Calculated properties

monoclinic Ta3VC2 [Pm], cell parameters taken from Ta3NbC2 by DFT (PBEsol) => calculated energy band gap 0.00 eV
Na2MgZnAs2 [P-4m2] by DFT (PBEsol) => calculated energy band gap 0.51 eV
cubic Hf2MoFe [Fm-3m] by hybrid DFT (HSE06) => calculated energy band gap 0.00 eV
chalcopyrite MgGeP2, (100) biaxial strain, ε = +1% by DFT (r2SCAN) => calculated energy band gap 1.75 eV [measured: unstrained MgGeP2 (sphalerite, F-43m): band gap = 2.0 eV]
tetragonal AgHg2InSe4 [I-42m], (001) biaxial strain, ε = -2% by hybrid DFT (HSE06) => calculated energy band gap 0.40 eV
tetragonal ZnIn2SiP4 [I-42m] by hybrid DFT (HSE06) => calculated energy band gap 2.29 eV
monoclinic Y2Ag2Se3S [Cm], at p = 8 GPa by HISS => calculated energy band gap 2.66 eV
GaIn4P2As3 [Imm2] by hybrid DFT (HSE06) => calculated energy band gap 0.82 eV
monoclinic PbCd3Se2S2 [C2] by MS-B86bl => calculated energy band gap 1.71 eV
hexagonal CsAcSe2 [P6_3/mmc], (11-20) biaxial strain, ε = +1.6% by DFT (PBEsol) => calculated energy band gap 2.31 eV
GaAl3PAs3 [R3m] by AM05 => calculated energy band gap 1.29 eV
trigonal In2AlP3 [P-3m1], (0001) plane strained biaxially by -3%, remaining dimensions unchanged by hybrid DFT (HSE06) => calculated energy band gap 0.00 eV